DFT-r2SCAN gives Y6MgFe2 [Immm] a density of states at the Fermi energy of 0.98 per eV per atom.

DFT-r2SCAN gives Ti8C3N [P63mc] an optical reflectivity R at 450 nm of 40 %, an optical reflectivity R at 550 nm of 45 %, an optical reflectivity R at 633 nm of 52 % and an optical reflectivity R at 650 nm of 53 %.

r2SCAN+rVV10 predicts that Ba4Rh2CuZn [P-6m2] has a zz component of the Cu electric-field-gradient tensor in its principal axis system of 5.56 ×10²¹ V/m², an asymmetry parameter of the electric field gradient at Cu of 0.00, a magnitude of e²qQ/h at the Cu site of 29.6 MHz, a highest NQR transition frequency for Cu of 14.8 MHz, a zz component of the Zn electric-field-gradient tensor in its principal axis system of 8.42 ×10²¹ V/m² and an asymmetry parameter of the electric field gradient at Zn of 0.00.

DFT-r2SCAN predicts that CaLaCo2 [Amm2] has a shear modulus μ of 20.1 GPa, an elastic modulus (E) of 51.1 GPa, a Poisson's coefficient ν of 0.27, a crystallographic density Dx of 5.25 g/cm³, a bulk modulus of elasticity of 35.3 GPa and an AU of 0.78.

DFT-r2SCAN gives Y2Ga2Al [Immm] an imaginary part of the interband dielectric function at 0.5 eV of 26, an imaginary part of the interband dielectric function at 0.75 eV of 25, an imaginary part of the interband dielectric function at 1 eV of 29, an imaginary part of the interband dielectric function at 1.25 eV of 21, an imaginary part of the interband dielectric function at 1.5 eV of 18 and an imaginary part of the interband dielectric function at 2 eV of 16.

DFT-r2SCAN predicts that LaNi4Al [Cmmm] has a n(La 5d) per atom summed over filled states of 2.5, an occupied La 5d band center relative to the Fermi level of -2.81 eV, a n(La 4f) per atom summed over filled states of 0.2, an occupied La 4f band center relative to the Fermi level of -1.86 eV, a n(Ni 3d) per atom summed over filled states of 8.9 and an occupied Ni 3d band center relative to the Fermi level of -1.82 eV.

DFT-r2SCAN predicts that La2Pd4CuAs3 [P-4m2] has an unscreened Drude plasma frequency ħω_p of 3.48 eV, a smallest principal Drude plasma energy ħω_p of 1.99 eV, a lowest-energy plasmon of 13.38 eV, a solar absorptance of an opaque sample of 49 %, a fraction of daylight transmitted by a 10-nm-thick film of 32 % and a hyperbolic spectral bandwidth Δ(ħω) of 0.00 eV.

DFT-HSE06 gives BiScIrO6 [P-31c] a calculated energy band gap of 0.6 eV.

DFT-r2SCAN predicts that Mg3Pd2PtGa3 [P-62m] has an incompressibility of 103 GPa.

r2SCAN+rVV10 shifted to the HSE06 gap predicts that K3AcBi2S6 [C2/m] has a static refractive index n(0) of 2.50, an ion-clamped dielectric constant of 6.23, a n(589 nm) of 2.70, a birefringence Δn at long wavelengths of 0.177, a refractive-index anisotropy at 589 nm of 0.238 and an Abbe's number of 9.5.

r2SCAN+rVV10 gives InGe6Se8 [R-3] a n(Se 4p) per atom summed over filled states of 4.3 and an occupied Se 4p band center relative to the Fermi level of -2.80 eV.

DFT-r2SCAN predicts that ErIr2Si2 [I4/mmm] has a C_abs/V of a small sphere in water (400–700 nm) of 18 μm²/μm³ and a C_abs/V of a small sphere in water (700–1350 nm) of 5.3 μm²/μm³.

r2SCAN+U predicts that Ni2VO3(PO4) [Cm] has an electron density-of-states effective mass of 8.3 m₀, an effective density of states for electrons at T = 300 K of 6e+20 cm⁻³, a ΔE to next CB (same spin) of 0.02 eV, a mh* of 2.9 m₀, a hole density-of-states effective mass of 4.4 m₀ and an effective density of states in the valence band at 300 K of 2.3e+20 cm⁻³.

DFT-r2SCAN predicts that TiAgIn [Cmcm] has a zz component of the In electric-field-gradient tensor in its principal axis system of 8.68 ×10²¹ V/m², an asymmetry parameter of the electric field gradient at In of 0.93, a magnitude of e²qQ/h at the In site of 162 MHz and a highest NQR transition frequency for In of 25.0 MHz.

r2SCAN+rVV10 predicts that Cs2AgBiCl6 double perovskite has a shear modulus μ of 11.8 GPa, an elastic modulus (E) of 31.5 GPa, a Poisson's coefficient ν of 0.33, a crystallographic density Dx of 4.29 g/cm³, a bulk modulus of elasticity of 31.6 GPa and an AU of 0.44.

DFT-r2SCAN gives Bi(SO4)F [Pnma] a nearest-neighbour bond length d(S–O) of 1.45 Å and a nearest-neighbour bond length d(Bi–F) of 2.21 Å.

r2SCAN+rVV10 gives CsLaMgSe3 [Cmcm] a CBM effective mass of 0.77 m₀.

DFT-r2SCAN gives La4CO3 [Cmmm] an imaginary part of the interband dielectric function at 0.5 eV of 9.0, an imaginary part of the interband dielectric function at 0.75 eV of 3.7, an imaginary part of the interband dielectric function at 1 eV of 1.7, an imaginary part of the interband dielectric function at 1.25 eV of 1.0, an imaginary part of the interband dielectric function at 1.5 eV of 2.1 and an imaginary part of the interband dielectric function at 2 eV of 3.9.

r2SCAN+rVV10 predicts that C16H12N2O8Zn [Fdd2] has a volume per atom of 10 Å³/atom.

DFT-r2SCAN predicts that Y4TiCo5 [P4/mmm] has an unscreened Drude plasma frequency ħω_p of 4.13 eV, a smallest principal Drude plasma energy ħω_p of 3.43 eV, a lowest-energy plasmon of 13.01 eV, a solar absorptance of an opaque sample of 49 %, a fraction of daylight transmitted by a 10-nm-thick film of 22 % and a hyperbolic spectral bandwidth Δ(ħω) of 0.00 eV.

DFT-r2SCAN gives Pt5Zn [Cmmm] an enthalpy of formation of -0.3 eV per atom.

r2SCAN+rVV10 predicts that Ba3SnP4 [Pnma] has a barycentre of the filled part of the P 3p band referenced to the valence band edge Ev of -1.89 eV.

DFT-r2SCAN gives Ca5Al2Bi [I4/mcm] (remark: metallic, and in good metals electrons carry most of the heat) a K/G of 1.58, a compressional wave velocity of 4.33 km s⁻¹, a transverse speed of sound of 2.54 km s⁻¹, a Debye velocity of 2.82 km s⁻¹, a Debye temperature of 266 K and a minimum lattice thermal conductivity of 0.53 W m⁻¹ K⁻¹.

DFT-r2SCAN predicts that Ni6Pd2Pt [P42/mnm] has a plasma frequency of 5.19 eV, a √⟨v_F²⟩ of 3.72 ×10⁵ m/s, an interconnect figure of merit ρλ of 9.70 ×10⁻¹⁶ Ω m², a ħω_p,min of 4.88 eV, a largest intraband plasma frequency of 5.33 eV and a resistivity–mean free path product along the best axis of 9.56 ×10⁻¹⁶ Ω m².